Computed values

Within DFT (r2SCAN), La₆CoSn₂ in Fm3̄m, No. 225 is found to have an elastic constant C11 of 60.2 GPa, an elastic constant C12 of 30.6 GPa and an elastic constant C44 of 31.8 GPa.
CrTa₂SeS₅ in Cm, No. 8 was studied in r2SCAN+rVV10, where its elastic constant C11 equals 162 GPa, its elastic constant C12 equals 54.3 GPa, its elastic constant C13 equals 10.8 GPa, its elastic constant C22 equals 164 GPa, its elastic constant C23 equals 9.1 GPa and its elastic constant C33 equals 43.2 GPa.
Mg₂CdBr₆·12H₂O in R3̄, No. 148 was studied in r2SCAN+rVV10, where its elastic constant C11 equals 31.9 GPa, its elastic constant C12 equals 20.3 GPa, its elastic constant C13 equals 9.7 GPa, its elastic constant C33 equals 11.0 GPa, its elastic constant C44 equals 3.8 GPa and its elastic constant C14 equals 1.3 GPa.
Mn₃Al₄Si₂ in C2, No. 5 was studied in DFT (r2SCAN), where its elastic constant C11 equals 248 GPa, its elastic constant C12 equals -1.0 GPa, its elastic constant C13 equals 41.9 GPa, its elastic constant C22 equals 231 GPa, its elastic constant C23 equals -2.2 GPa and its elastic constant C33 equals 274 GPa.
Within DFT (r2SCAN), NbGe₂ in I4/mmm, No. 139 is found to have an elastic constant C11 of 245 GPa, an elastic constant C12 of 119 GPa, an elastic constant C13 of 76.8 GPa, an elastic constant C33 of 332 GPa, an elastic constant C44 of 155 GPa and an elastic constant C66 of 166 GPa.
Within r2SCAN+rVV10, Ca₂ScZrSb₄ in P2/m, No. 10 is found to have an elastic constant C44 of 44.2 GPa, an elastic constant C55 of 43.6 GPa, an elastic constant C66 of 29.4 GPa, an elastic constant C15 of -20.8 GPa, an elastic constant C25 of 20.9 GPa and an elastic constant C35 of -0.3 GPa.
Hf₂GeN in P6₃/mmc, No. 194 was studied in DFT (r2SCAN), where its elastic constant C11 equals 261 GPa, its elastic constant C12 equals 117 GPa, its elastic constant C13 equals 147 GPa, its elastic constant C33 equals 293 GPa and its elastic constant C44 equals 131 GPa.
Within DFT (r2SCAN), W₂MnB₂ in P4/mbm, No. 127 is found to have an elastic constant C11 of 546 GPa, an elastic constant C12 of 171 GPa, an elastic constant C13 of 208 GPa, an elastic constant C33 of 558 GPa, an elastic constant C44 of 251 GPa and an elastic constant C66 of 196 GPa.
Within DFT (r2SCAN), Sc3Pt3Al8 in C2/m is found to have an elastic constant C44 of 75.6 GPa, an elastic constant C55 of 30.2 GPa, an elastic constant C66 of 65.3 GPa, an elastic constant C15 of -25.9 GPa, an elastic constant C25 of -14.8 GPa and an elastic constant C35 of 3.0 GPa.
Within DFT (r2SCAN), Hf2TaZn in P4/mmm is found to have an elastic constant C11 of 155 GPa, an elastic constant C12 of 125 GPa, an elastic constant C13 of 121 GPa, an elastic constant C33 of 144 GPa, an elastic constant C44 of 104 GPa and an elastic constant C66 of 55.5 GPa.
Pd₃Au₈ in C2/m, No. 12 was studied in DFT (r2SCAN), where its elastic constant C46 equals -1.8 GPa.
Within DFT (r2SCAN), GdIrSi₃ in I4mm, No. 107 is found to have an elastic constant C11 of 222 GPa, an elastic constant C12 of 78.0 GPa, an elastic constant C13 of 96.7 GPa, an elastic constant C33 of 252 GPa, an elastic constant C44 of 69.8 GPa and an elastic constant C66 of 59.2 GPa.
Pd₅Si in C2/m, No. 12 was studied in DFT (r2SCAN), where its elastic constant C46 equals 8.7 GPa.
LaY₂Cu₂Al₇ in R3̄m, No. 166 was studied in DFT (r2SCAN), where its elastic constant C11 equals 174 GPa, its elastic constant C12 equals 43.4 GPa, its elastic constant C13 equals 54.7 GPa, its elastic constant C33 equals 173 GPa, its elastic constant C44 equals 79.4 GPa and its elastic constant C14 equals -3.7 GPa.
Within DFT (r2SCAN), ScZn₂In in P4/mmm, No. 123 is found to have an elastic constant C11 of 130 GPa, an elastic constant C12 of 53.6 GPa, an elastic constant C13 of 59.0 GPa, an elastic constant C33 of 115 GPa, an elastic constant C44 of 57.4 GPa and an elastic constant C66 of 62.4 GPa.
HfZr3Si4 in Pm was studied in DFT (r2SCAN), where its elastic constant C46 equals 0.1 GPa.